Ru3WO8 (Cmmm, no. 65)
functional: SCAN
remark: doubtful: it includes the strain energy of another functional's geometry
formation enthalpy: -1.5 eV atom⁻¹

MoZrN2 (R-3m, no. 166)
functional: DFT-PBE
formation enthalpy: -0.9 eV atom⁻¹

ZrHfBa2O6 (P4/mmm, no. 123)
functional: DFT-r2SCAN
formation enthalpy: -3.6 eV atom⁻¹

NaCl-type mercury sulfide
functional: DFT-PBE
remark: doubtful: it includes the strain energy of another functional's geometry
formation enthalpy: 0.0 eV atom⁻¹
experiment: HgS (phase not stated): formation enthalpy = -58.2 kJ/mol (298 K)

MoTaB4 (P-6m2, no. 187)
functional: TPSS
remark: doubtful: it includes the strain energy of another functional's geometry
formation enthalpy: -0.6 eV atom⁻¹

Fe2AsBr (P-6m2, no. 187)
functional: DFT-PBE
remark: doubtful: it includes the strain energy of another functional's geometry
formation enthalpy: 0.1 eV atom⁻¹

VWN2 (Pmma, no. 51)
functional: PET-OMat-S (machine-learned potential)
formation enthalpy: -0.7 eV atom⁻¹

TaTiO4 (Cmmm, no. 65)
functional: rSCAN
remark: doubtful: it includes the strain energy of another functional's geometry
formation enthalpy: -3.2 eV atom⁻¹

ThCr2Si2-type Co2BaAs2 (I4/mmm, no. 139)
functional: PET-OMat-S (machine-learned potential)
formation enthalpy: -0.6 eV atom⁻¹

Al2Ga2P3As (Cm, no. 8)
functional: DFT-PBE
formation enthalpy: -0.5 eV atom⁻¹

Cd2RhV (Fm-3m, no. 225)
functional: DFT (LDA)
remark: doubtful: it includes the strain energy of another functional's geometry
formation enthalpy: 0.3 eV atom⁻¹

ordered Hf0.25Ti0.75Si (Pmc21, no. 26)
functional: DFT-PBE
formation enthalpy: -0.8 eV atom⁻¹